Calculations on the (100) surface plane of MgIrP in P2_1/c (MgP-terminated, with Ir beneath) with DFT-r2SCAN yield a work function of 3.84 eV.

With DFT-r2SCAN, we obtain for the (110) surface plane of Nb2FeB2 in P4/mbm (Nb-terminated, with 2 Fe beneath) a work function of 4.22 eV.

With DFT-r2SCAN, we obtain for the (100) surface plane of Fe6CoSi in P4/mmm (Fe3Co-terminated, with Fe3Si beneath) a work function of 4.98 eV.

Calculations on the (101) surface of CdSnAs2 in P-4m2 (ending in 2 As over CdSn) with r2SCAN+rVV10 yield a work function of 5.49 eV.

Calculations on the (105) surface plane of BaCdSb2 in I4/mmm (Cd-terminated, with Sb beneath) with r2SCAN+rVV10 yield a work function of 3.14 eV.

Calculations on the (010) surface plane of Zr6GaC4 in Cmcm (terminated by 2 Zr, with Ga beneath) with DFT-r2SCAN yield a work function of 3.83 eV.

With DFT-r2SCAN, we obtain for the (110) surface plane of perovskite-type LaRh3B (LaRhB-terminated, with 2 Rh beneath) a work function of 2.82 eV.

With DFT-r2SCAN, we obtain for the (001) surface plane of Y3Ni2Ge3 in Cmcm (YGe-terminated, with Y beneath) a work function of 3.29 eV.

Calculations on the (001) surface plane of Tb3NiSi2 in Pnma (Tb-terminated, with Si beneath) with DFT-r2SCAN yield a work function of 3.48 eV.

Calculations on the (101) surface plane of YTiGe in I4/mmm (terminated by a half layer of Y, with Ge beneath) with DFT-r2SCAN yield a work function of 3.53 eV.

Calculations on the (001) surface plane of HoZrSb in I4/mmm (Ho-terminated, with Sb beneath) with r2SCAN+rVV10 yield a work function of 2.60 eV.

Calculations on the (20-1) surface plane of SbTe2Se6 in C2/m (terminated by 3 Se, with SbTe2 beneath) with r2SCAN+rVV10 yield a work function of 5.43 eV.

Calculations on the (001) surface of Sr5Pd2In in I4/mcm (ending in half a plane of In over 2 Sr) with DFT-r2SCAN yield a work function of 3.35 eV.

With DFT-r2SCAN, we obtain for the (001) surface plane of Ba9In4N in I4/m (Ba9In4N-terminated, with Ba9In4N beneath) a work function of 2.59 eV.

Calculations on the (111) surface plane of CaCu3O4 in Pm-3n (terminated by a half layer of Ca, with Cu3O4 beneath) with DFT-r2SCAN yield a work function of 4.29 eV.

Calculations on the (101) surface of Mg2Ir2Ge in Immm (ending in Mg over 2 Ir) with DFT-r2SCAN yield a work function of 3.95 eV.

With DFT-r2SCAN, we obtain for the (10-11) surface plane of Hf2MnFe3 in R-3m (Hf-terminated, with Fe beneath) a work function of 3.83 eV.

With DFT-r2SCAN, we obtain for the (110) surface plane of TbMgCo4 in F-43m (terminated by a half layer of Co, with TbMgCo2 beneath) a work function of 3.63 eV.

With DFT-r2SCAN, we obtain for the (110) surface plane of C15 ZrFe2 in Fd-3m (ZrFe-terminated, with Fe beneath) a work function of 3.80 eV.

Calculations on the (100) surface plane of L12 Cu3Al in Pm-3m (terminated by 2 Cu, with CuAl beneath) with DFT-r2SCAN yield a work function of 4.37 eV.

Calculations on the (001) surface plane of HfTiCu2Sn4 in P4mm (terminated by 2 Sn, with Hf beneath) with DFT-r2SCAN yield a work function of 4.69 eV.

Calculations on the (100) surface plane of Sn5Se7 in C2/m (Sn-terminated, with Se, Se, Sn (out of SnSe) and Se beneath) with r2SCAN+rVV10 yield a work function of 4.52 eV.

Calculations on the (001) surface plane of NiRu3Al4 in Pmmm (Al-terminated, with Ru beneath) with DFT-r2SCAN yield a work function of 4.80 eV.

Calculations on the (101) surface of NiPt3 in I4/mmm (ending in Pt over Pt and Pt) with DFT-r2SCAN yield a work function of 5.40 eV.

Calculations on the (100) surface plane of HfMo2 in Fd-3m (terminated by 2 Mo, with Hf beneath) with DFT-r2SCAN yield a work function of 3.66 eV.

With DFT-r2SCAN, we obtain for the (100) surface of Nb4CuSi in P4/mcc (ending in Cu over Nb) a work function of 4.25 eV.

With DFT-r2SCAN, we obtain for the (0001) surface plane of Ru7B3 in P6_3mc (terminated by 4 Ru, with 3 Ru beneath) a work function of 4.65 eV.

Calculations on the (100) surface plane of YFeRh4Ga2 in P4/mmm (YRh2Ga-terminated, with FeRh2Ga beneath) with DFT-r2SCAN yield a work function of 3.70 eV.

With DFT-r2SCAN, we obtain for the (110) surface of Sc3InO in Pm-3m (ending in ScInO over 2 Sc) a work function of 3.38 eV.

With r2SCAN+rVV10, we obtain for the (001) surface plane of Ba5Cd2Sb4O2 in C2/m (Cd-terminated, with Sb beneath) a work function of 3.70 eV.

With DFT-r2SCAN, we obtain for the (100) surface plane of Fe3NiAl4 in P4/mmm (Fe3Ni-terminated, with 4 Al beneath) a work function of 4.02 eV.

Calculations on the (001) surface plane of Ce3Ni2B2N3 in I4/mmm (N-terminated, with Ce beneath) with DFT-r2SCAN yield a work function of 2.17 eV.